DFT results

| compound | symmetry | system | method | remark | result |
|---|---|---|---|---|---|
| Sc2GaAlN4 | I-4, no. 82 | uniaxially strained by -1.5% along [110] | GW (G₀W₀@HSE06) | - | theoretical direct gap E_g,dir 4.333 eV |
| nevskite (bismuth monoselenide) | P-3m1, no. 164 | uniaxially strained by +1.5% along [1-100] | GFN1-xTB (tight binding) | - | E_strain 0.941 meV/atom; uniaxial stress (tension positive) 0.784 GPa |
| TiCoPtZn | F-43m, no. 216 | - | HSEsol | not the ground state | mean atomic volume 13.6 Å³/atom |
| Cd2Al2Se3Te2 | P-3m1, no. 164 | - | vdW-DF | - | ΔH_f -0.66 eV atom⁻¹ |
| VRh8 | I4/mmm, no. 139 | at 3 gigapascals | r²SCAN | - | DOS near E_F (about ±0.2 eV) 1.002 states/eV per atom |
| Al3IrO | R-3c | - | r²SCAN | - | DOS near E_F (about ±0.2 eV) 0.266 states/eV per atom |
| MoCo2Ti | I4/mmm, no. 139 | at 2.5 gigapascals | r²SCAN | - | volumetric change -1.063 % |
| YWO4 | I4_1/a, no. 88 | at 3 gigapascals | r²SCAN | - | mean atomic volume 12.2 Å³/atom |
| Ta4AlSn | I422 | - | vdW-DF3-opt2 | - | DOS near E_F (about ±0.2 eV) 0.727 states/eV per atom |
| TiWMoCo | Imm2 | - | PBEsol | without LO-TO splitting | highest-frequency Γ mode without LO–TO splitting 287 cm⁻¹ |
| CrRu2 | C2/m, no. 12 | +2.4% equibiaxial strain in (001), other strain components zero | PBEsol | - | DOS near E_F (about ±0.2 eV) 1.082 states/eV per atom; E_strain 29.47 meV/atom; average of the two in-plane principal stresses (tension taken as positive) 15.56 GPa |
| B20 PtAl | P213 | +1.5% uniaxial strain along [110] | r²SCAN+SOC | - | DOS near E_F (about ±0.2 eV) 0.192 states/eV per atom; E_strain 2.125 meV/atom; uniaxial stress (tension positive) 3.070 GPa |